Q: What does one-shot HSE06 on r2SCAN+rVV10 orbitals and geometries give for a vacuum-separated HfO₂ (001) slab containing 6 cation planes and constructed from the non-centrosymmetric orthorhombic structure (space group Pca2_1) (polar direction c, 1×2 lateral cell, positive face capped with 2 OH⁻ and negative face with 2 H⁺, 2 Al atoms on the Hf sublattice and 1 vacant O site per 52 Å² cell, dopants confined to the outermost cation layer of the negative-polarity face) (remark: not checked against measurements)?
A: The Al solution energy referenced to α-Al2O3 and m-HfO₂ is -0.084 eV per Al.

Task: estimate the r2SCAN on r2SCAN+rVV10 geometries result for a free-standing (100) film of 6 cation layers cut from polar orthorhombic (Pca21) ZrO2 (polar axis c, 1×2 cell, bare, doped with 1 Al for Zr and 1 interstitial H per 51 Å² cell, dopants in the second cation layer) (remark: not checked against measurements; the doped film is only metastable).
Answer: dopant solution energy (sources: corundum and H₂O, sink: monoclinic ZrO₂) 0.281 eV per Al and Δ(E_vac,near − E_vac,far) on doping (faces near to and far from the dopants) -0.32 eV